CaHf(BO₃)₂ [R3̄] was studied in DFT-r2SCAN, where its root-mean-square displacement of Ca along one axis at 0 K equals 0.048 Å, its root-mean-square displacement of Hf along one axis at 0 K equals 0.029 Å, its root-mean-square displacement of B along one axis at 0 K equals 0.052 Å and its root-mean-square displacement of O along one axis at 0 K equals 0.056 Å.
Within DFT-r2SCAN, Ba₃Al₂F₁₂ (barium aluminum fluoride) [Pnnm] is found to have a root-mean-square displacement of Ba along one axis at 0 K of 0.038 Å, a root-mean-square displacement of Al along one axis at 0 K of 0.045 Å and a root-mean-square displacement of F along one axis at 0 K of 0.064 Å.
Na5UO6 [C2/m] was studied in DFT-r2SCAN, where its root-mean-square displacement of Na along one axis at 0 K equals 0.066 Å, its root-mean-square displacement of U along one axis at 0 K equals 0.027 Å and its root-mean-square displacement of O along one axis at 0 K equals 0.060 Å.
stillwellite-type PrGeBO₅ [P3₁] was studied in DFT-r2SCAN, where its root-mean-square displacement of Pr along one axis at 0 K equals 0.032 Å, its root-mean-square displacement of Ge along one axis at 0 K equals 0.034 Å, its root-mean-square displacement of B along one axis at 0 K equals 0.050 Å and its root-mean-square displacement of O along one axis at 0 K equals 0.057 Å.
Within r2SCAN+U, Mg₄NiO₅ (magnesium nickel oxide) [C2/m] is found to have a root-mean-square displacement of Mg along one axis at 0 K of 0.047 Å, a root-mean-square displacement of Ni along one axis at 0 K of 0.037 Å and a root-mean-square displacement of O along one axis at 0 K of 0.051 Å.
Within DFT-r2SCAN, ScFe₂Si₂ (scandium iron silicide) [Pbcm] is found to have a root-mean-square displacement of Sc along one axis at 0 K of 0.042 Å, a root-mean-square displacement of Fe along one axis at 0 K of 0.038 Å and a root-mean-square displacement of Si along one axis at 0 K of 0.046 Å.
TmTl3 [Pm-3m] was studied in DFT-r2SCAN, where its root-mean-square displacement of Tm along one axis at 0 K equals 0.041 Å and its root-mean-square displacement of Tl along one axis at 0 K equals 0.039 Å.
Rb₂CdCl₂F₂ [I4/mmm] was studied in r2SCAN+rVV10, where its root-mean-square displacement of Rb along one axis at 0 K equals 0.051 Å, its root-mean-square displacement of Cd along one axis at 0 K equals 0.039 Å, its root-mean-square displacement of Cl along one axis at 0 K equals 0.062 Å and its root-mean-square displacement of F along one axis at 0 K equals 0.073 Å.
Within DFT-r2SCAN, FeGa₂Se₄ (iron gallium selenide) [P4̄2m] is found to have a root-mean-square displacement of Fe along one axis at 0 K of 0.048 Å, a root-mean-square displacement of Ga along one axis at 0 K of 0.044 Å and a root-mean-square displacement of Se along one axis at 0 K of 0.044 Å.
La₂PN [P2/c] was studied in DFT-r2SCAN, where its root-mean-square displacement of La along one axis at 0 K equals 0.036 Å, its root-mean-square displacement of P along one axis at 0 K equals 0.052 Å and its root-mean-square displacement of N along one axis at 0 K equals 0.065 Å.
Within DFT-r2SCAN, BaSiTeO₆ [P312] is found to have a root-mean-square displacement of Ba along one axis at 0 K of 0.038 Å, a root-mean-square displacement of Si along one axis at 0 K of 0.041 Å, a root-mean-square displacement of Te along one axis at 0 K of 0.029 Å and a root-mean-square displacement of O along one axis at 0 K of 0.054 Å.
Within DFT-r2SCAN, MnP-type PdSi [Pnma] is found to have a root-mean-square displacement of Pd along one axis at 0 K of 0.036 Å and a root-mean-square displacement of Si along one axis at 0 K of 0.049 Å.
Within r2SCAN+rVV10, Cs4HF3 [Pm-3m] is found to have a root-mean-square displacement of Cs along one axis at 0 K of 0.050 Å, a root-mean-square displacement of H along one axis at 0 K of 0.164 Å and a root-mean-square displacement of F along one axis at 0 K of 0.081 Å.
Within DFT-r2SCAN, Ag₂VO₂(AsO₄) [P1̄] is found to have a root-mean-square displacement of Ag along one axis at 0 K of 0.057 Å, a root-mean-square displacement of V along one axis at 0 K of 0.041 Å, a root-mean-square displacement of As along one axis at 0 K of 0.036 Å and a root-mean-square displacement of O along one axis at 0 K of 0.062 Å.
Within DFT-r2SCAN, Rb₂CaH₄ (rubidium calcium hydride) [I4/mmm] is found to have a root-mean-square displacement of Rb along one axis at 0 K of 0.057 Å, a root-mean-square displacement of Ca along one axis at 0 K of 0.055 Å and a root-mean-square displacement of H along one axis at 0 K of 0.175 Å.
Within DFT-r2SCAN, Cs₃Ga₂F₉ (cesium gallium fluoride) [P6₃/mmc] is found to have a root-mean-square displacement of Cs along one axis at 0 K of 0.048 Å, a root-mean-square displacement of Ga along one axis at 0 K of 0.044 Å and a root-mean-square displacement of F along one axis at 0 K of 0.069 Å.
Within r2SCAN+U, CoSb₂O₄ [P4₂/m] is found to have a root-mean-square displacement of Co along one axis at 0 K of 0.042 Å, a root-mean-square displacement of Sb along one axis at 0 K of 0.038 Å and a root-mean-square displacement of O along one axis at 0 K of 0.062 Å.
Ba₈SrSb₆ (barium strontium antimonide) [R3̄] was studied in r2SCAN+rVV10, where its root-mean-square displacement of Ba along one axis at 0 K equals 0.045 Å, its root-mean-square displacement of Sr along one axis at 0 K equals 0.054 Å and its root-mean-square displacement of Sb along one axis at 0 K equals 0.043 Å.
Within DFT-r2SCAN, BaGa2O4 [P63] is found to have a root-mean-square displacement of Ba along one axis at 0 K of 0.039 Å, a root-mean-square displacement of Ga along one axis at 0 K of 0.038 Å and a root-mean-square displacement of O along one axis at 0 K of 0.063 Å.
PbFCl-type SrClF was studied in DFT-r2SCAN, where its root-mean-square displacement of Sr along one axis at 0 K equals 0.042 Å, its root-mean-square displacement of Cl along one axis at 0 K equals 0.058 Å and its root-mean-square displacement of F along one axis at 0 K equals 0.062 Å.
Sr3NiIrO6 [R-3c] was studied in r2SCAN+U, where its root-mean-square displacement of Sr along one axis at 0 K equals 0.039 Å, its root-mean-square displacement of Ni along one axis at 0 K equals 0.047 Å, its root-mean-square displacement of Ir along one axis at 0 K equals 0.026 Å and its root-mean-square displacement of O along one axis at 0 K equals 0.058 Å.
Zn3Ti2O7 [Cmc21] was studied in DFT-r2SCAN, where its root-mean-square displacement of Zn along one axis at 0 K equals 0.044 Å, its root-mean-square displacement of Ti along one axis at 0 K equals 0.041 Å and its root-mean-square displacement of O along one axis at 0 K equals 0.055 Å.
K₄Re₂OCl₁₀ [I4/mmm] was studied in r2SCAN+rVV10, where its root-mean-square displacement of K along one axis at 0 K equals 0.072 Å, its root-mean-square displacement of Re along one axis at 0 K equals 0.035 Å, its root-mean-square displacement of O along one axis at 0 K equals 0.057 Å and its root-mean-square displacement of Cl along one axis at 0 K equals 0.062 Å.
the Zr-Ti-Ni compound ZrTi₂Ni₉ [R3̄m] was studied in DFT-r2SCAN, where its root-mean-square displacement of Zr along one axis at 0 K equals 0.033 Å, its root-mean-square displacement of Ti along one axis at 0 K equals 0.042 Å and its root-mean-square displacement of Ni along one axis at 0 K equals 0.039 Å.
AgCuIn2Se4 [I-4] was studied in r2SCAN+rVV10, where its root-mean-square displacement of Ag along one axis at 0 K equals 0.055 Å, its root-mean-square displacement of Cu along one axis at 0 K equals 0.056 Å, its root-mean-square displacement of In along one axis at 0 K equals 0.043 Å and its root-mean-square displacement of Se along one axis at 0 K equals 0.045 Å.
CsK₂AuO₂ (cesium potassium gold oxide) [Pnma] was studied in DFT-r2SCAN, where its root-mean-square displacement of Cs along one axis at 0 K equals 0.049 Å, its root-mean-square displacement of K along one axis at 0 K equals 0.062 Å, its root-mean-square displacement of Au along one axis at 0 K equals 0.038 Å and its root-mean-square displacement of O along one axis at 0 K equals 0.071 Å.
Within r2SCAN+U+rVV10, CoAl₂Cl₈ (cobalt aluminum chloride) [C2/c] is found to have a root-mean-square displacement of Co along one axis at 0 K of 0.053 Å, a root-mean-square displacement of Al along one axis at 0 K of 0.058 Å and a root-mean-square displacement of Cl along one axis at 0 K of 0.064 Å.
Within DFT-r2SCAN, In₂Ga₄O₉ (indium gallium oxide) [P3̄c1] is found to have a root-mean-square displacement of In along one axis at 0 K of 0.032 Å, a root-mean-square displacement of Ga along one axis at 0 K of 0.036 Å and a root-mean-square displacement of O along one axis at 0 K of 0.052 Å.
Within r2SCAN+rVV10, SrLa₂Se₄ (strontium lanthanum selenide) [Fd3̄m] is found to have a root-mean-square displacement of Sr along one axis at 0 K of 0.048 Å, a root-mean-square displacement of La along one axis at 0 K of 0.041 Å and a root-mean-square displacement of Se along one axis at 0 K of 0.048 Å.
BiAsO4 [P21/c] was studied in DFT-r2SCAN, where its root-mean-square displacement of Bi along one axis at 0 K equals 0.034 Å, its root-mean-square displacement of As along one axis at 0 K equals 0.036 Å and its root-mean-square displacement of O along one axis at 0 K equals 0.062 Å.
Sr₂HfSnO₆ (strontium hafnium tin oxide) [P2₁/c] was studied in DFT-r2SCAN, where its root-mean-square displacement of Sr along one axis at 0 K equals 0.041 Å, its root-mean-square displacement of Hf along one axis at 0 K equals 0.027 Å, its root-mean-square displacement of Sn along one axis at 0 K equals 0.028 Å and its root-mean-square displacement of O along one axis at 0 K equals 0.058 Å.
cubic PbF₂ was studied in DFT-r2SCAN, where its root-mean-square displacement of Pb along one axis at 0 K equals 0.036 Å and its root-mean-square displacement of F along one axis at 0 K equals 0.074 Å.